A surface Ag atom (bonded to 9 Ag, and to N of the adsorbate; level with the adsorbate-free surface's top heavy atom; one of 2 alike) beside the adsorbed product of the step N2H4 → NHNH2* + H* (N2H4 dissociates at a bond to H) on bare (111)-oriented silver surface (at a coverage of 0.87/nm²) was studied in r2SCAN ΔSCF on r2SCAN+rVV10 geometries (remark: the product may have lower forms), where its Ag 3d5/2 BE (vs. E_F, one-point calibration to experiment) equals 368.05 eV, its Ag 3d5/2 core-level shift with respect to the substrate line equals -0.26 eV, its Ag 3d5/2 CLS in the initial-state approximation, relative to the substrate peak equals -0.34 eV and its core-hole screening contribution to the Ag 3d5/2 BE shift relative to the substrate signal equals 0.08 eV.